DFT results

Formula & System & Functional & Remark & Result \\
\hline
RP-phase Ba4Ti3O10 & stress-free, space group Fmm2, the ideal Ruddlesden-Popper cell's axes a ≤ b & DFT-PBEsol & not checked against measurements & mean Ti polar displacement along the a axis 0.094 angstrom; average polar displacement of Ti along b 0.094 angstrom; average polar displacement of Ti along c 0.000 angstrom \\
a Ge dangling bond (backed by three Si) with added F near the interface of SiO2 on relaxed Si0.75Ge0.25(001) & 0.6 Å into the Si0.75Ge0.25 from interface 2 & HISS & one site in one model; the site was built around H, so may be tight; a lower structure may be missing; not checked against measurements & binding energy of F relative to a free F atom (positive if bound), charge state 0 before and after binding 4.60 eV; E_b vs. free F atom (E_F = E_V of Si0.75Ge0.25, positive when bound) 4.60 eV; E_bind(F) (isolated-atom reference, exothermic positive, E_F at midgap of Si0.75Ge0.25) 4.60 eV; energy released on binding a free F atom with the Fermi level at the bottom of the Si0.75Ge0.25 conduction band 4.36 eV \\
a-InGaZnO (In:Ga:Zn = 1:4:1) & 12 Zn atoms, defect-free, quenched sample 3 & DFT-r2SCAN & not checked against measurements; a learned potential made the glass & initial-state contribution to the zinc 1s binding-energy shift, averaged over the 9 atoms bonded to 4 O and referenced to the average of all zinc atoms 0.04 eV; initial-state contribution to the zinc 1s binding-energy shift, averaged over the 3 atoms bonded to 5 O and referenced to the average of all zinc atoms -0.13 eV \\
α-cristobalite SiO2(101) surface with 4.9 single silanol groups/nm² & reaction O-P(NMe2)2* + H2O → O-P(NMe2)(OH)* + HNMe2 (co-reactant's ligand exchange; following O-H* + P(NMe2)3 → O-P(NMe2)2* + HNMe2; the grafted P is bonded to one O of the surface), 1.63 nm² cell & transition-state theory on RPBE//r2SCAN+rVV10 & r2SCAN+rVV10 missed its lab check on barriers; a higher saddle may lie on the way; a lower path may exist & log10 of the reaction rate per free site (s⁻¹) from the gas phase at 1 Torr and 100 °C -11.5; log10 of the reaction rate per free site (s⁻¹) from the gas phase at 1 Torr and 200 °C -8.4; log10 of the reaction rate per free site (s⁻¹) from the gas phase at 1 Torr and 300 °C -6.3; log10 of the reaction rate per free site (s⁻¹) from the gas phase at 1 Torr and 400 °C -4.9; log10(k/s⁻¹) from the adsorbed state at 100 °C -5.1; log10(k/s⁻¹) from the adsorbed state at 200 °C -1.2 \\